With LDA, we obtain for SiS [Cmc21] (+0.75% uniaxial strain along [100]) (remark: doubtful: the cells may differ in a second way, such as a distortion that only some of them made, so their differences needn't come from the stated change) a calculated minimum vertical band gap of 0.750 eV.
Calculations on rhombohedral Ta$_2$Mn$_3$Co [R-3m] with RPA@r²SCAN yield an enthalpy of formation of -0.22 eV per atom.